DFT results

gaseous Ru(cod)(CO)3, name: tricarbonyl(1,5-cyclooctadiene)ruthenium
functional: binary-encounter-Bethe (BEB) theory on Hartree-Fock orbitals with an ωB97M-V threshold
remark: not checked against measurements; Hartree-Fock's electronic state may differ from DFT's
ionization rate constant K_iz for Maxwellian electrons at T_e = 2 eV: 9.7e-16 m³/s
ionization rate constant K_iz for Maxwellian electrons at T_e = 3 eV: 6.4e-15 m³/s
ionization rate constant K_iz for Maxwellian electrons at T_e = 5 eV: 3.8e-14 m³/s
ionization rate constant K_iz for Maxwellian electrons at T_e = 10 eV: 2e-13 m³/s

gaseous CoOCl2, name: dichlorooxocobalt
functional: binary-encounter-Bethe (BEB) theory on Hartree-Fock orbitals with an ωB97M-V threshold
remark: not checked against measurements; Hartree-Fock's electronic state may differ from DFT's
ionization rate constant K_iz for Maxwellian electrons at T_e = 2 eV: 1e-16 m³/s
ionization rate constant K_iz for Maxwellian electrons at T_e = 3 eV: 1.2e-15 m³/s
ionization rate constant K_iz for Maxwellian electrons at T_e = 5 eV: 9.5e-15 m³/s
ionization rate constant K_iz for Maxwellian electrons at T_e = 10 eV: 5.7e-14 m³/s

gaseous HfCl(NMe2), name: chloro(dimethylamido)hafnium
functional: binary-encounter-Bethe (BEB) theory on Hartree-Fock orbitals with an ωB97M-V threshold
remark: not checked against measurements; Hartree-Fock's electronic state may differ from DFT's; the spin-orbit correction may lower a closed shell slightly too much
ionization rate constant K_iz for Maxwellian electrons at T_e = 2 eV: 1.5e-15 m³/s
ionization rate constant K_iz for Maxwellian electrons at T_e = 3 eV: 7.4e-15 m³/s
ionization rate constant K_iz for Maxwellian electrons at T_e = 5 eV: 3.3e-14 m³/s
ionization rate constant K_iz for Maxwellian electrons at T_e = 10 eV: 1.3e-13 m³/s

gaseous Ta(NtBu)(NMe2)2, name: (tert-butylimido)bis(dimethylamido)tantalum
functional: binary-encounter-Bethe (BEB) theory on Hartree-Fock orbitals with an ωB97M-V threshold
remark: not checked against measurements; Hartree-Fock's electronic state may differ from DFT's
ionization rate constant K_iz for Maxwellian electrons at T_e = 2 eV: 1.5e-15 m³/s
ionization rate constant K_iz for Maxwellian electrons at T_e = 3 eV: 8.7e-15 m³/s
ionization rate constant K_iz for Maxwellian electrons at T_e = 5 eV: 4.8e-14 m³/s
ionization rate constant K_iz for Maxwellian electrons at T_e = 10 eV: 2.3e-13 m³/s

gaseous RuClBr2, name: dibromochlororuthenium
functional: binary-encounter-Bethe (BEB) theory on Hartree-Fock orbitals with an ωB97M-V threshold
remark: not checked against measurements; Hartree-Fock's electronic state may differ from DFT's
ionization rate constant K_iz for Maxwellian electrons at T_e = 2 eV: 3.2e-16 m³/s
ionization rate constant K_iz for Maxwellian electrons at T_e = 3 eV: 2.9e-15 m³/s
ionization rate constant K_iz for Maxwellian electrons at T_e = 5 eV: 2e-14 m³/s
ionization rate constant K_iz for Maxwellian electrons at T_e = 10 eV: 1.1e-13 m³/s

gaseous Pt(CO)2(OH2), name: aquadicarbonylplatinum
functional: binary-encounter-Bethe (BEB) theory on Hartree-Fock orbitals with an ωB97M-V threshold
remark: not checked against measurements; Hartree-Fock's electronic state may differ from DFT's
ionization rate constant K_iz for Maxwellian electrons at T_e = 2 eV: 4.6e-16 m³/s
ionization rate constant K_iz for Maxwellian electrons at T_e = 3 eV: 3.2e-15 m³/s
ionization rate constant K_iz for Maxwellian electrons at T_e = 5 eV: 1.8e-14 m³/s
ionization rate constant K_iz for Maxwellian electrons at T_e = 10 eV: 9.1e-14 m³/s

gaseous Mg(thd), name: (2,2,6,6-tetramethyl-3,5-heptanedionato)magnesium
functional: binary-encounter-Bethe (BEB) theory on Hartree-Fock orbitals with an ωB97M-V threshold
remark: not checked against measurements
ionization rate constant K_iz for Maxwellian electrons at T_e = 2 eV: 2.3e-15 m³/s
ionization rate constant K_iz for Maxwellian electrons at T_e = 3 eV: 1e-14 m³/s
ionization rate constant K_iz for Maxwellian electrons at T_e = 5 eV: 4.8e-14 m³/s
ionization rate constant K_iz for Maxwellian electrons at T_e = 10 eV: 2.2e-13 m³/s

gaseous ZrCl2(NEtMe), name: dichloro(ethylmethylamido)zirconium
functional: binary-encounter-Bethe (BEB) theory on Hartree-Fock orbitals with an ωB97M-V threshold
remark: not checked against measurements; Hartree-Fock's electronic state may differ from DFT's
ionization rate constant K_iz for Maxwellian electrons at T_e = 2 eV: 7.8e-16 m³/s
ionization rate constant K_iz for Maxwellian electrons at T_e = 3 eV: 4.9e-15 m³/s
ionization rate constant K_iz for Maxwellian electrons at T_e = 5 eV: 2.9e-14 m³/s
ionization rate constant K_iz for Maxwellian electrons at T_e = 10 eV: 1.4e-13 m³/s

gaseous RuO2(OH)2, name: dihydroxodioxoruthenium
functional: binary-encounter-Bethe (BEB) theory on Hartree-Fock orbitals with an ωB97M-V threshold
remark: not checked against measurements; its ionization threshold is unsure; Hartree-Fock's electronic state may differ from DFT's
ionization rate constant K_iz for Maxwellian electrons at T_e = 2 eV: 7.2e-17 m³/s
ionization rate constant K_iz for Maxwellian electrons at T_e = 3 eV: 8e-16 m³/s
ionization rate constant K_iz for Maxwellian electrons at T_e = 5 eV: 7e-15 m³/s
ionization rate constant K_iz for Maxwellian electrons at T_e = 10 eV: 4.7e-14 m³/s

gaseous SnMe2Br2, name: dibromodimethyltin
functional: binary-encounter-Bethe (BEB) theory on Hartree-Fock orbitals with an ωB97M-V threshold
remark: not checked against measurements
ionization rate constant K_iz for Maxwellian electrons at T_e = 2 eV: 4.5e-16 m³/s
ionization rate constant K_iz for Maxwellian electrons at T_e = 3 eV: 3.9e-15 m³/s
ionization rate constant K_iz for Maxwellian electrons at T_e = 5 eV: 2.6e-14 m³/s
ionization rate constant K_iz for Maxwellian electrons at T_e = 10 eV: 1.3e-13 m³/s

gaseous SiF3(dmae), name: (2-dimethylaminoethoxy)trifluorosilane
functional: binary-encounter-Bethe (BEB) theory on Hartree-Fock orbitals with an ωB97M-V threshold
remark: not checked against measurements
ionization rate constant K_iz for Maxwellian electrons at T_e = 2 eV: 1.2e-16 m³/s
ionization rate constant K_iz for Maxwellian electrons at T_e = 3 eV: 1.3e-15 m³/s
ionization rate constant K_iz for Maxwellian electrons at T_e = 5 eV: 1.2e-14 m³/s
ionization rate constant K_iz for Maxwellian electrons at T_e = 10 eV: 8.4e-14 m³/s

gaseous SeF3, name: selenium trifluoride
functional: binary-encounter-Bethe (BEB) theory on Hartree-Fock orbitals with an ωB97M-V threshold
remark: not checked against measurements
ionization rate constant K_iz for Maxwellian electrons at T_e = 2 eV: 2.9e-17 m³/s
ionization rate constant K_iz for Maxwellian electrons at T_e = 3 eV: 3.4e-16 m³/s
ionization rate constant K_iz for Maxwellian electrons at T_e = 5 eV: 3.2e-15 m³/s
ionization rate constant K_iz for Maxwellian electrons at T_e = 10 eV: 2.4e-14 m³/s

gaseous WO2Cl, name: chlorodioxotungsten
functional: binary-encounter-Bethe (BEB) theory on Hartree-Fock orbitals with an ωB97M-V threshold
remark: not checked against measurements; Hartree-Fock's electronic state may differ from DFT's
ionization rate constant K_iz for Maxwellian electrons at T_e = 2 eV: 9.7e-17 m³/s
ionization rate constant K_iz for Maxwellian electrons at T_e = 3 eV: 1e-15 m³/s
ionization rate constant K_iz for Maxwellian electrons at T_e = 5 eV: 8.5e-15 m³/s
ionization rate constant K_iz for Maxwellian electrons at T_e = 10 eV: 5.2e-14 m³/s

gaseous Co(OAc), name: (acetato)cobalt
functional: binary-encounter-Bethe (BEB) theory on Hartree-Fock orbitals with an ωB97M-V threshold
remark: not checked against measurements; Hartree-Fock's electronic state may differ from DFT's
ionization rate constant K_iz for Maxwellian electrons at T_e = 2 eV: 5e-16 m³/s
ionization rate constant K_iz for Maxwellian electrons at T_e = 3 eV: 2.7e-15 m³/s
ionization rate constant K_iz for Maxwellian electrons at T_e = 5 eV: 1.3e-14 m³/s
ionization rate constant K_iz for Maxwellian electrons at T_e = 10 eV: 6.3e-14 m³/s

gaseous Sn(NHMe)(NEtMe), name: (ethylmethylamido)(methylamido)tin
functional: binary-encounter-Bethe (BEB) theory on Hartree-Fock orbitals with an ωB97M-V threshold
remark: not checked against measurements
ionization rate constant K_iz for Maxwellian electrons at T_e = 2 eV: 1.4e-15 m³/s
ionization rate constant K_iz for Maxwellian electrons at T_e = 3 eV: 7.7e-15 m³/s
ionization rate constant K_iz for Maxwellian electrons at T_e = 5 eV: 3.7e-14 m³/s
ionization rate constant K_iz for Maxwellian electrons at T_e = 10 eV: 1.6e-13 m³/s

gaseous Ru(CO)2(N2), name: dicarbonyl(dinitrogen)ruthenium
functional: binary-encounter-Bethe (BEB) theory on Hartree-Fock orbitals with an ωB97M-V threshold
remark: not checked against measurements; Hartree-Fock's electronic state may differ from DFT's
ionization rate constant K_iz for Maxwellian electrons at T_e = 2 eV: 8.1e-16 m³/s
ionization rate constant K_iz for Maxwellian electrons at T_e = 3 eV: 4.4e-15 m³/s
ionization rate constant K_iz for Maxwellian electrons at T_e = 5 eV: 2.1e-14 m³/s
ionization rate constant K_iz for Maxwellian electrons at T_e = 10 eV: 9.6e-14 m³/s

gaseous AlMe2(NiPr2), name: (diisopropylamido)dimethylaluminium
functional: binary-encounter-Bethe (BEB) theory on Hartree-Fock orbitals with an ωB97M-V threshold
remark: not checked against measurements
ionization rate constant K_iz for Maxwellian electrons at T_e = 2 eV: 7e-16 m³/s
ionization rate constant K_iz for Maxwellian electrons at T_e = 3 eV: 5.1e-15 m³/s
ionization rate constant K_iz for Maxwellian electrons at T_e = 5 eV: 3.3e-14 m³/s
ionization rate constant K_iz for Maxwellian electrons at T_e = 10 eV: 1.8e-13 m³/s

gaseous SiCl3(OiPr), name: trichloro(isopropoxy)silane
functional: binary-encounter-Bethe (BEB) theory on Hartree-Fock orbitals with an ωB97M-V threshold
remark: not checked against measurements
ionization rate constant K_iz for Maxwellian electrons at T_e = 2 eV: 2.4e-16 m³/s
ionization rate constant K_iz for Maxwellian electrons at T_e = 3 eV: 2.6e-15 m³/s
ionization rate constant K_iz for Maxwellian electrons at T_e = 5 eV: 2.1e-14 m³/s
ionization rate constant K_iz for Maxwellian electrons at T_e = 10 eV: 1.3e-13 m³/s

gaseous SnMe2F, name: fluorodimethyltin
functional: binary-encounter-Bethe (BEB) theory on Hartree-Fock orbitals with an ωB97M-V threshold
remark: not checked against measurements
ionization rate constant K_iz for Maxwellian electrons at T_e = 2 eV: 3.8e-16 m³/s
ionization rate constant K_iz for Maxwellian electrons at T_e = 3 eV: 2.4e-15 m³/s
ionization rate constant K_iz for Maxwellian electrons at T_e = 5 eV: 1.4e-14 m³/s
ionization rate constant K_iz for Maxwellian electrons at T_e = 10 eV: 7e-14 m³/s

gaseous AlH(PH3), name: hydrido(phosphine)aluminium
functional: binary-encounter-Bethe (BEB) theory on Hartree-Fock orbitals with an ωB97M-V threshold
remark: not checked against measurements
ionization rate constant K_iz for Maxwellian electrons at T_e = 2 eV: 1.4e-15 m³/s
ionization rate constant K_iz for Maxwellian electrons at T_e = 3 eV: 6.8e-15 m³/s
ionization rate constant K_iz for Maxwellian electrons at T_e = 5 eV: 2.8e-14 m³/s
ionization rate constant K_iz for Maxwellian electrons at T_e = 10 eV: 1e-13 m³/s

gaseous AsCl2(OtBu), name: (tert-butoxy)dichloroarsine
functional: binary-encounter-Bethe (BEB) theory on Hartree-Fock orbitals with an ωB97M-V threshold
remark: not checked against measurements
ionization rate constant K_iz for Maxwellian electrons at T_e = 2 eV: 2.8e-16 m³/s
ionization rate constant K_iz for Maxwellian electrons at T_e = 3 eV: 2.9e-15 m³/s
ionization rate constant K_iz for Maxwellian electrons at T_e = 5 eV: 2.2e-14 m³/s
ionization rate constant K_iz for Maxwellian electrons at T_e = 10 eV: 1.3e-13 m³/s

gaseous BCl2(NEt2), name: dichloro(diethylamino)borane
functional: binary-encounter-Bethe (BEB) theory on Hartree-Fock orbitals with an ωB97M-V threshold
remark: not checked against measurements
ionization rate constant K_iz for Maxwellian electrons at T_e = 2 eV: 3.2e-16 m³/s
ionization rate constant K_iz for Maxwellian electrons at T_e = 3 eV: 2.9e-15 m³/s
ionization rate constant K_iz for Maxwellian electrons at T_e = 5 eV: 2.2e-14 m³/s
ionization rate constant K_iz for Maxwellian electrons at T_e = 10 eV: 1.3e-13 m³/s

gaseous MoCpH(CO)3, name: tricarbonyl(cyclopentadienyl)hydridomolybdenum
functional: binary-encounter-Bethe (BEB) theory on Hartree-Fock orbitals with an ωB97M-V threshold
remark: not checked against measurements; Hartree-Fock's electronic state may differ from DFT's
ionization rate constant K_iz for Maxwellian electrons at T_e = 2 eV: 8.5e-16 m³/s
ionization rate constant K_iz for Maxwellian electrons at T_e = 3 eV: 5.4e-15 m³/s
ionization rate constant K_iz for Maxwellian electrons at T_e = 5 eV: 3e-14 m³/s
ionization rate constant K_iz for Maxwellian electrons at T_e = 10 eV: 1.5e-13 m³/s

gaseous C2F3I, name: trifluoroiodoethylene
functional: binary-encounter-Bethe (BEB) theory on Hartree-Fock orbitals with an ωB97M-V threshold
remark: not checked against measurements
ionization rate constant K_iz for Maxwellian electrons at T_e = 2 eV: 2.8e-16 m³/s
ionization rate constant K_iz for Maxwellian electrons at T_e = 3 eV: 2.1e-15 m³/s
ionization rate constant K_iz for Maxwellian electrons at T_e = 5 eV: 1.3e-14 m³/s
ionization rate constant K_iz for Maxwellian electrons at T_e = 10 eV: 6.5e-14 m³/s

gaseous BMe2(NH2), name: aminodimethylborane
functional: binary-encounter-Bethe (BEB) theory on Hartree-Fock orbitals with an ωB97M-V threshold
remark: not checked against measurements
ionization rate constant K_iz for Maxwellian electrons at T_e = 2 eV: 1.5e-16 m³/s
ionization rate constant K_iz for Maxwellian electrons at T_e = 3 eV: 1.5e-15 m³/s
ionization rate constant K_iz for Maxwellian electrons at T_e = 5 eV: 1.1e-14 m³/s
ionization rate constant K_iz for Maxwellian electrons at T_e = 10 eV: 6.5e-14 m³/s

gaseous GeFBr2, name: dibromofluorogermyl radical
functional: binary-encounter-Bethe (BEB) theory on Hartree-Fock orbitals with an ωB97M-V threshold
remark: not checked against measurements
ionization rate constant K_iz for Maxwellian electrons at T_e = 2 eV: 2.5e-16 m³/s
ionization rate constant K_iz for Maxwellian electrons at T_e = 3 eV: 2.2e-15 m³/s
ionization rate constant K_iz for Maxwellian electrons at T_e = 5 eV: 1.5e-14 m³/s
ionization rate constant K_iz for Maxwellian electrons at T_e = 10 eV: 8e-14 m³/s

gaseous SbCl2(SH), name: dichloro(sulfanyl)antimony
functional: binary-encounter-Bethe (BEB) theory on Hartree-Fock orbitals with an ωB97M-V threshold
remark: not checked against measurements
ionization rate constant K_iz for Maxwellian electrons at T_e = 2 eV: 3.4e-16 m³/s
ionization rate constant K_iz for Maxwellian electrons at T_e = 3 eV: 3e-15 m³/s
ionization rate constant K_iz for Maxwellian electrons at T_e = 5 eV: 2e-14 m³/s
ionization rate constant K_iz for Maxwellian electrons at T_e = 10 eV: 1e-13 m³/s

gaseous La(OH), name: hydroxolanthanum
functional: binary-encounter-Bethe (BEB) theory on Hartree-Fock orbitals with an ωB97M-V threshold
remark: not checked against measurements; its ionization threshold is unsure; Hartree-Fock's electronic state may differ from DFT's
ionization rate constant K_iz for Maxwellian electrons at T_e = 2 eV: 6.9e-15 m³/s
ionization rate constant K_iz for Maxwellian electrons at T_e = 3 eV: 2.1e-14 m³/s
ionization rate constant K_iz for Maxwellian electrons at T_e = 5 eV: 5.9e-14 m³/s
ionization rate constant K_iz for Maxwellian electrons at T_e = 10 eV: 1.4e-13 m³/s

gaseous NbF5(C2H4), name: (ethylene)pentafluoroniobium
functional: binary-encounter-Bethe (BEB) theory on Hartree-Fock orbitals with an ωB97M-V threshold
remark: not checked against measurements; Hartree-Fock's electronic state may differ from DFT's
ionization rate constant K_iz for Maxwellian electrons at T_e = 2 eV: 5e-17 m³/s
ionization rate constant K_iz for Maxwellian electrons at T_e = 3 eV: 6.3e-16 m³/s
ionization rate constant K_iz for Maxwellian electrons at T_e = 5 eV: 6.4e-15 m³/s
ionization rate constant K_iz for Maxwellian electrons at T_e = 10 eV: 5e-14 m³/s

gaseous FeF(CO)4, name: tetracarbonylfluoroiron
functional: binary-encounter-Bethe (BEB) theory on Hartree-Fock orbitals with an ωB97M-V threshold
remark: not checked against measurements; its ionization threshold is unsure; Hartree-Fock's electronic state may differ from DFT's
ionization rate constant K_iz for Maxwellian electrons at T_e = 2 eV: 1.7e-16 m³/s
ionization rate constant K_iz for Maxwellian electrons at T_e = 3 eV: 1.2e-15 m³/s
ionization rate constant K_iz for Maxwellian electrons at T_e = 5 eV: 8.6e-15 m³/s
ionization rate constant K_iz for Maxwellian electrons at T_e = 10 eV: 5.8e-14 m³/s

gaseous Ir(O)H2, name: dihydridooxoiridium
functional: binary-encounter-Bethe (BEB) theory on Hartree-Fock orbitals with an ωB97M-V threshold
remark: not checked against measurements; Hartree-Fock's electronic state may differ from DFT's
ionization rate constant K_iz for Maxwellian electrons at T_e = 2 eV: 1.4e-16 m³/s
ionization rate constant K_iz for Maxwellian electrons at T_e = 3 eV: 1.2e-15 m³/s
ionization rate constant K_iz for Maxwellian electrons at T_e = 5 eV: 8.7e-15 m³/s
ionization rate constant K_iz for Maxwellian electrons at T_e = 10 eV: 4.8e-14 m³/s

gaseous Ga(allyl)2, name: bis(allyl)gallium
functional: binary-encounter-Bethe (BEB) theory on Hartree-Fock orbitals with an ωB97M-V threshold
remark: not checked against measurements
ionization rate constant K_iz for Maxwellian electrons at T_e = 2 eV: 1.1e-15 m³/s
ionization rate constant K_iz for Maxwellian electrons at T_e = 3 eV: 6.2e-15 m³/s
ionization rate constant K_iz for Maxwellian electrons at T_e = 5 eV: 3.1e-14 m³/s
ionization rate constant K_iz for Maxwellian electrons at T_e = 10 eV: 1.4e-13 m³/s